rhombohedral NiPt in #166 by LDA (remark: doubtful: it includes the strain energy of another functional's geometry) => relative total energy (P4/mmm phase taken as zero) 47.46 meV atom⁻¹
orthorhombic CaSrSn₂O₆ in #38 by RPBE (remark: doubtful: it includes the strain energy of another functional's geometry) => relative total energy (P4/mmm phase taken as zero) -11.02 meV atom⁻¹
monoclinic HfTiO₄ in #14 by SevenNet-l3i5 (machine-learned potential) => relative total energy (P4/mmm phase taken as zero) -175.8 meV atom⁻¹
tetragonal Cd₂SSe in #123, started as Pmm2 by GGA-PBEsol => relative total energy (P4/mmm phase taken as zero) 0.00 meV atom⁻¹
tetragonal Pb₂SnTiO₆ in #99 by r²SCAN (remark: doubtful: it includes the strain energy of another functional's geometry) => relative total energy (P4/mmm phase taken as zero) -31.14 meV atom⁻¹
orthorhombic TiW in #65 by MACE-MPA-0 (machine-learned potential) => relative total energy (P4/mmm phase taken as zero) -192.5 meV atom⁻¹
cubic Ba₂ZrTiO₆ in #225 by r²SCAN => relative total energy (P4/mmm phase taken as zero) -18.10 meV atom⁻¹
orthorhombic NaLaTi₂O₆ in #44 by MACE-MPA-0 (machine-learned potential) => relative total energy (P4/mmm phase taken as zero) 11.24 meV atom⁻¹
β′-TaRu, started as Cmmm by GGA-PBE (remark: doubtful: it includes the strain energy of another functional's geometry) => relative total energy (P4/mmm phase taken as zero) 0.64 meV atom⁻¹
rhombohedral Pb₂ZrSnO₆ in #160 by GGA-PBE (remark: doubtful: it includes the strain energy of another functional's geometry) => relative total energy (P4/mmm phase taken as zero) -44.51 meV atom⁻¹
orthorhombic SrCaZr₂O₆ in #44 by GGA-PBE => relative total energy (P4/mmm phase taken as zero) -95.91 meV atom⁻¹
tetragonal Pb₂ZrTiO₆ in #107 by r²SCAN => relative total energy (P4/mmm phase taken as zero) -41.75 meV atom⁻¹
CuIn in Pm-3m by PET-OMAD-S (machine-learned potential) => relative total energy (P4/mmm phase taken as zero) 14.95 meV atom⁻¹
orthorhombic CaPbZr₂O₆ in #38 by GGA-PBE (remark: doubtful: it includes the strain energy of another functional's geometry) => relative total energy (P4/mmm phase taken as zero) -65.83 meV atom⁻¹
cubic RuIr in #221 by MACE-MPA-0 (machine-learned potential) => relative total energy (P4/mmm phase taken as zero) 603.2 meV atom⁻¹
orthorhombic NaLaZr₂O₆ in #44 by r²SCAN => relative total energy (P4/mmm phase taken as zero) -32.96 meV atom⁻¹
rhombohedral Pb₂HfTiO₆ in #160 by revPBE (remark: doubtful: it includes the strain energy of another functional's geometry) => relative total energy (P4/mmm phase taken as zero) -20.04 meV atom⁻¹
tetragonal Sr₂ZrTiO₆ in #99 by GGA-PBEsol => relative total energy (P4/mmm phase taken as zero) 1.10 meV atom⁻¹
AuIn in Fm-3m by PET-OMat-S (machine-learned potential) => relative total energy (P4/mmm phase taken as zero) -57.46 meV atom⁻¹
rhombohedral Pb₂ZrHfO₆ in #160 by GGA-PBE => relative total energy (P4/mmm phase taken as zero) -41.77 meV atom⁻¹
tetragonal Sr₂ZrNbO₆ in #123, started as P4mm by MACE-MPA-0 (machine-learned potential) => relative total energy (P4/mmm phase taken as zero) 0.00 meV atom⁻¹
tetragonal Sr₂SnTiO₆ in #123, started as P4mm by SevenNet-l3i5 (machine-learned potential) => relative total energy (P4/mmm phase taken as zero) 0.00 meV atom⁻¹
tetragonal NaBiTe₂ in #141 by GGA-PBEsol => relative total energy (P4/mmm phase taken as zero) -73.01 meV atom⁻¹
tetragonal KLaSn₂O₆ in #123, started as Cm by PBEsol+D3 => relative total energy (P4/mmm phase taken as zero) 0.00 meV atom⁻¹